Ba4SrAu2O8 (space group I4/mmm) by r²SCAN => highest polar longitudinal frequency 563 cm-1
ordered GaSb₀.₁₂₅As₀.₈₇₅ (space group F-43m) by r²SCAN => highest polar longitudinal frequency 278 cm-1
ZnInAlSe₄ (space group I-4) by r2SCAN and r2SCAN+rVV10 => highest polar longitudinal frequency 385 cm-1
Zn₂SnS₄ (space group I-42m) by r²SCAN => highest polar longitudinal frequency 375 cm-1
LaCuZnAs₂ (space group P3m1) by r²SCAN => highest polar longitudinal frequency 227 cm-1
BaAg₂SnTeSe₃ (space group P1) by r2SCAN and r2SCAN+rVV10 => highest polar longitudinal frequency 245 cm-1
Sn(PO₄)F (space group Pnma) by r²SCAN => highest polar longitudinal frequency 1203 cm-1
CaMoO4 (space group I41/amd) by r²SCAN => highest polar longitudinal frequency 949 cm-1
KF·4H₂O (space group P2₁/c) by r2SCAN and r2SCAN+rVV10 => highest polar longitudinal frequency 3683 cm-1
rhombohedral europium oxyfluoride by r2SCAN and HSE06 => highest polar longitudinal frequency 547 cm-1
ZnInGaSe₂S₂ (space group P1) by r²SCAN => highest polar longitudinal frequency 363 cm-1
L21 Ru₂TiSi by r²SCAN => highest polar longitudinal frequency 383 cm-1
monoclinic HfO2 (space group P21/c) by r²SCAN => highest polar longitudinal frequency 804 cm-1
SrSe3 (space group P-421m) by r2SCAN and r2SCAN+rVV10 => highest polar longitudinal frequency 252 cm-1
Ag2MgF4 (space group Cmmm) by r²SCAN => highest polar longitudinal frequency 517 cm-1
Ba₂ZnTeO₆ (space group Fm-3m) by r²SCAN => highest polar longitudinal frequency 681 cm-1
Pb3Zn3WO6(PO4)2 (space group P321) by r²SCAN => highest polar longitudinal frequency 1105 cm-1
aluminium phosphate (space group P2₁) by r²SCAN => highest polar longitudinal frequency 1282 cm-1
Mn(PO₄)F (space group P-1) by r2SCAN+U and HSE06 => highest polar longitudinal frequency 1181 cm-1
TlMnF₄ (space group C2/c) by r2SCAN+U and HSE06 => highest polar longitudinal frequency 674 cm-1
CrSnS3 (space group R-3) by r2SCAN+rVV10 and HSE06 => highest polar longitudinal frequency 359 cm-1
BiIn2Se4 (space group P4/nnc) by r2SCAN and r2SCAN+rVV10 => highest polar longitudinal frequency 245 cm-1
praseodymium oxybromide (space group P4/nmm) by r²SCAN => highest polar longitudinal frequency 543 cm-1
scheelite-type scandium vanadate (space group I4₁/a) by r²SCAN => highest polar longitudinal frequency 914 cm-1
Na₂BaCoV₂O₈ (space group P-3) by r2SCAN+U and HSE06 => highest polar longitudinal frequency 953 cm-1
orthorhombic magnesium germanium nitride (space group Pna2₁) by r²SCAN => highest polar longitudinal frequency 834 cm-1
BaP₃ (space group P2₁/c) by r2SCAN and r2SCAN+rVV10 => highest polar longitudinal frequency 441 cm-1
AgZnPS₄ (space group Pna2₁) by r²SCAN => highest polar longitudinal frequency 572 cm-1
Tl₂TiGe₃O₉ (space group P6₃/m) by r²SCAN => highest polar longitudinal frequency 892 cm-1
CrGeMoO₆ (space group P4₂nm) by r2SCAN+U and HSE06 => highest polar longitudinal frequency 807 cm-1
Ca₂AlF₇ (space group Pnma) by r²SCAN => highest polar longitudinal frequency 705 cm-1
SrCaAg₂P₂ (space group P-3m1) by r²SCAN => highest polar longitudinal frequency 286 cm-1